DFT results

According to SOGGA, Sr3Au2Sn2Pb2 in Cm has a heat of formation of -0.57 eV atom⁻¹.
At the HSE06 level, the (010) surface of MgPd2 in Pnma (8.2 Å film) (remark: doubtful: it includes the strain energy of another functional's geometry) shows a surface energy γ of 1.31 J/m².